Calculated properties

With r2SCAN, we obtain for ScO (Pmmn, no. 59) a resistivity at 300 K of a square wire 8 nm wide in r2SCAN, with any correction for spin-orbit coupling of 48.7 μΩ cm, a Drude lifetime of the electrons at 300 K in r2SCAN, with any correction for spin-orbit coupling of 22.5 fs, a phonon-limited resistivity at 77 K by Ziman's formula in r2SCAN, with any correction for spin-orbit coupling of 2.90 μΩ cm, a plasma energy in r2SCAN, with any correction for spin-orbit coupling of 2.30 eV, a rise of the phonon-limited resistivity with temperature at 300 K in r2SCAN, with any correction for spin-orbit coupling of 0.442 % per K and a ratio of the highest to the lowest resistivity by direction in r2SCAN, with any correction for spin-orbit coupling of 3.83.
Calculations on Ti3Be7Si2 (C2, no. 5) (spin-orbit: if heavy) with r2SCAN yield a resistivity at 300 K of a square wire 8 nm wide in r2SCAN, with any correction for spin-orbit coupling of 82.6 μΩ cm.
Calculations on CaTi2O4 (Cmcm) (spin-orbit: if heavy) with r2SCAN yield a resistivity at 300 K of a square wire 8 nm wide in r2SCAN, with any correction for spin-orbit coupling of 105.2 μΩ cm.
Calculations on Ca2MgN (R-3m, no. 166) with r2SCAN yield a resistivity at 300 K of a square wire 8 nm wide in r2SCAN, with any correction for spin-orbit coupling of 23.7 μΩ cm, a Drude lifetime of the electrons at 300 K in r2SCAN, with any correction for spin-orbit coupling of 11.5 fs, a phonon-limited resistivity at 77 K by Ziman's formula in r2SCAN, with any correction for spin-orbit coupling of 3.67 μΩ cm, a plasma energy in r2SCAN, with any correction for spin-orbit coupling of 4.67 eV, a rise of the phonon-limited resistivity with temperature at 300 K in r2SCAN, with any correction for spin-orbit coupling of 0.353 % per K and a ratio of the highest to the lowest resistivity by direction in r2SCAN, with any correction for spin-orbit coupling of 59.42.
Calculations on NbGaSi (Cmcm, no. 63) (spin-orbit: if heavy) with r2SCAN yield a resistivity at 300 K of a square wire 8 nm wide in r2SCAN, with any correction for spin-orbit coupling of 27.8 μΩ cm.
Calculations on Mo7Tc (Im-3m) (spin-orbit: if heavy) with r2SCAN yield a resistivity at 300 K of a square wire 8 nm wide in r2SCAN, with any correction for spin-orbit coupling of 23.9 μΩ cm.
Calculations on In2PS (P4/mmm, no. 123) (spin-orbit: if heavy) with r2SCAN yield a resistivity at 300 K of a square wire 8 nm wide in r2SCAN, with any correction for spin-orbit coupling of 23.6 μΩ cm.
Calculations on AlB2-type YB2 (P6/mmm) (spin-orbit: if heavy) with r2SCAN yield a resistivity at 300 K of a square wire 8 nm wide in r2SCAN, with any correction for spin-orbit coupling of 27.4 μΩ cm.
With r2SCAN, we obtain for Rh8ZnGeSi2 (Pm) (spin-orbit: if heavy) a resistivity at 300 K of a square wire 8 nm wide in r2SCAN, with any correction for spin-orbit coupling of 67.6 μΩ cm.
Calculations on Ca2YCu2Si2Se (R-3m) (spin-orbit: if heavy) with r2SCAN yield a resistivity at 300 K of a square wire 8 nm wide in r2SCAN, with any correction for spin-orbit coupling of 30.6 μΩ cm.
With r2SCAN, we obtain for V2C (P-3m1, no. 164) a resistivity at 300 K of a square wire 8 nm wide in r2SCAN, with any correction for spin-orbit coupling of 47.6 μΩ cm, a Drude lifetime of the electrons at 300 K in r2SCAN, with any correction for spin-orbit coupling of 26.9 fs, a phonon-limited resistivity at 77 K by Ziman's formula in r2SCAN, with any correction for spin-orbit coupling of 1.88 μΩ cm, a plasma energy in r2SCAN, with any correction for spin-orbit coupling of 2.75 eV, a rise of the phonon-limited resistivity with temperature at 300 K of 0.439 % per K and a ratio of the highest to the lowest resistivity by direction in r2SCAN, with any correction for spin-orbit coupling of 1.21.
With r2SCAN, we obtain for Na2AgAl4Si2 (I4/mmm, no. 139) (spin-orbit: if heavy) a resistivity at 300 K of a square wire 8 nm wide in r2SCAN, with any correction for spin-orbit coupling of 32.1 μΩ cm.
With r2SCAN, we obtain for VCrB2 (Amm2) (spin-orbit: if heavy) a resistivity at 300 K of a square wire 8 nm wide in r2SCAN, with any correction for spin-orbit coupling of 21.2 μΩ cm.
Calculations on Sc3AlB4N2 (R-3m, no. 166) (spin-orbit: if heavy) with r2SCAN yield a resistivity at 300 K of a square wire 8 nm wide in r2SCAN, with any correction for spin-orbit coupling of 35.0 μΩ cm.
With r2SCAN, we obtain for Zr3Zn4Al5 (Pmmm, no. 47) (spin-orbit: if heavy) a resistivity at 300 K of a square wire 8 nm wide in r2SCAN, with any correction for spin-orbit coupling of 25.9 μΩ cm.
Calculations on MgScZr2N4 (P4/mmm) (spin-orbit: if heavy) with r2SCAN yield a resistivity at 300 K of a square wire 8 nm wide in r2SCAN, with any correction for spin-orbit coupling of 28.0 μΩ cm.
Calculations on Be12BC5 (P4/mmm, no. 123) with r2SCAN yield a resistivity at 300 K of a square wire 8 nm wide in r2SCAN, with any correction for spin-orbit coupling of 33.2 μΩ cm, a Drude lifetime of the electrons at 300 K in r2SCAN, with any correction for spin-orbit coupling of 14.2 fs, a phonon-limited resistivity at 77 K by Ziman's formula in r2SCAN, with any correction for spin-orbit coupling of 1.58 μΩ cm, a plasma energy in r2SCAN, with any correction for spin-orbit coupling of 3.14 eV, a rise of the phonon-limited resistivity with temperature at 300 K of 0.519 % per K and a ratio of the highest to the lowest resistivity by direction in r2SCAN, with any correction for spin-orbit coupling of 20.25.
With r2SCAN, we obtain for Ca3YPd4 (Im-3m, no. 229) (spin-orbit: if heavy) a resistivity at 300 K of a square wire 8 nm wide in r2SCAN, with any correction for spin-orbit coupling of 22.7 μΩ cm.
With r2SCAN, we obtain for Al2B3 (R-3m) (spin-orbit: if heavy) a resistivity at 300 K of a square wire 8 nm wide in r2SCAN, with any correction for spin-orbit coupling of 15.1 μΩ cm.
Calculations on Mg3Ti4N7 (C2/m, no. 12) (spin-orbit: if heavy) with r2SCAN yield a resistivity at 300 K of a square wire 8 nm wide in r2SCAN, with any correction for spin-orbit coupling of 60.5 μΩ cm.
Calculations on ZrTi2B4C (R-3m, no. 166) (spin-orbit: if heavy) with r2SCAN yield a resistivity at 300 K of a square wire 8 nm wide in r2SCAN, with any correction for spin-orbit coupling of 34.3 μΩ cm.
Calculations on K2Sc2Se3 (R-3m) (spin-orbit: if heavy) with r2SCAN yield a resistivity at 300 K of a square wire 8 nm wide in r2SCAN, with any correction for spin-orbit coupling of 43.3 μΩ cm.
Calculations on Sc4As3S (Cmmm, no. 65) with r2SCAN yield a resistivity at 300 K of a square wire 8 nm wide in r2SCAN, with any correction for spin-orbit coupling of 32.0 μΩ cm, a Drude lifetime of the electrons at 300 K in r2SCAN, with any correction for spin-orbit coupling of 19.3 fs, a phonon-limited resistivity at 77 K by Ziman's formula in r2SCAN, with any correction for spin-orbit coupling of 1.59 μΩ cm, a plasma energy in r2SCAN, with any correction for spin-orbit coupling of 3.90 eV, a rise of the phonon-limited resistivity with temperature at 300 K in r2SCAN, with any correction for spin-orbit coupling of 0.391 % per K and a ratio of the highest to the lowest resistivity by direction in r2SCAN, with any correction for spin-orbit coupling of 1.05.
Calculations on La3RhO (Pnma, no. 62) (spin-orbit: if heavy) with r2SCAN yield a resistivity at 300 K of a square wire 8 nm wide in r2SCAN, with any correction for spin-orbit coupling of 319.9 μΩ cm.